Task: estimate the LAK with a full core hole on r²SCAN geometries result for an O atom (neighbours Ga at 1.85 Å (which has 4 O), In at 2.05 Å (5 O), Zn at 2.09 Å (5 O); 2.68 Å from the defect) at an O vacancy (charge +2; the missing O was bonded to 1 In, 1 Ga and 1 Zn; nearest metals Ga at 2.3 Å, In at 2.5 Å, Zn at 2.7 Å, Ga at 2.7 Å and Ga at 3.2 Å) in InGaZnO4 (amorphous) (remark: such values missed their lab check; a learned potential made the glass).
Answer: chemical shift of the O K absorption edge onset vs. the same atom with the defect absent -0.41 eV and O K-edge XAS spectral centroid relative to that of the same atom in the absence of the defect 0.06 eV